Computed values

With r2SCAN+SOC, we obtain for a neutral vacant N site (Va<sub>N</sub>) in Hf<sub>6</sub>N<sub>2</sub>O in P-31m (supercell of 27 atoms) a density of states within about 0.4 eV of the Fermi level of 0.536 states/eV per atom.
Calculations on Al<sub>8</sub>NbTi<sub>3</sub> in Cm with DFT (PBEsol) yield a density of states within about 0.4 eV of the Fermi level of 0.449 states/eV per atom and an energy of mixing from TiAl2 and NbAl2 in the Cmmm structure of -6.010 meV/atom.
With HSEsol, we obtain for the (101) surface of Nb5Se4 in I4/m (9.7 Å film) a density of states within about 0.2 eV of the Fermi level of 0.474 states/eV per atom.
Calculations on a (100)-oriented surface of AgSbSe<sub>3</sub> in C2/m (film 6.8 angstroms in thickness) with MS1 yield a computed band gap of 0.00 eV.
Calculations on a neutral vacant Pb site (Va<sub>Pb</sub>) (site 1 of 5) in Sn<sub>2</sub>Pb<sub>5</sub>Se<sub>6</sub>Te in P1 (supercell of 28 atoms) with MGGAC yield a computed widest gap near the Fermi level of 0.498 eV and a computed gap between filled and empty levels of 0.000 eV.
With DFT (PBEsol), we obtain for a (100)-oriented surface of AuPdSrAs<sub>2</sub> in P4/nmm (film 8.9 angstroms in thickness) a surface energy of 0.81 J/m2.
With hybrid DFT (HSE06), we obtain for a (110)-oriented surface of BiK<sub>3</sub>O<sub>4</sub> in P-1 (film 7.6 angstroms in thickness) an ionization energy of 5.26 eV.
Calculations on BaAu2GaGe in P4/nmm with PET-OMat-S (machine-learned potential) yield an elastic constant C44 of 27.77 GPa, a Poisson's ratio (Hill average) of 0.344, a longitudinal speed of sound in a polycrystal of 3.030 km/s, a transverse speed of sound in a polycrystal of 1.478 km/s and an elastic Debye temperature of 172.5 K.
With DFT (PBEsol), we obtain for the Y<sub>Ce</sub> defect in CeMnNi<sub>4</sub> in F-43m (1/4 substitution) a density of states within about 0.4 eV of the Fermi level of 0.963 states/eV per atom, a spin polarisation near the Fermi level of -33.62 %, a net spin moment of the cell of 19.96 μB and a largest spin moment on one atom of 3.804 μB.
With DFT (PBEsol), we obtain for the (11-20) surface of VTa2NbC4 in R3m (4.6 Å film) a work function of 4.19 eV.
Calculations on Nb<sub>2</sub>TiGe in Cmcm with r2SCAN+D3(BJ)-ATM yield a formation energy of -0.31 eV/atom.
With DFT (LDA), we obtain for a freestanding sheet of ordered GaSe<sub>0.5</sub>S<sub>0.5</sub> in R3m (4-layer slab) a hole mass (harmonic mean over directions) of 3.789 m_e.
Calculations on Ni<sub>3</sub>CoFe<sub>2</sub> in Cmmm with r2SCAN+rVV10 (remark: doubtful: it includes the strain energy of another functional's geometry) yield a formation energy of -0.11 eV/atom.
Calculations on a neutral C interstitial in Hf5NbAl2C4 in P3m1 (36-atom cell) with DFT (PBEsol) yield a density of states within about 0.4 eV of the Fermi level of 0.284 states/eV per atom.
With DFT (r2SCAN), we obtain for a (11-20)-oriented surface of ScSe in P6<sub>3</sub>/mmc (film 3.7 angstroms in thickness) a work function of 3.69 eV.
Calculations on Sr substituting for Pr in PrNi2Ge2 in I4/mmm (1 in 5) with DFT (PBEsol) (remark: doubtful) yield a substitution energy of 0.90 eV.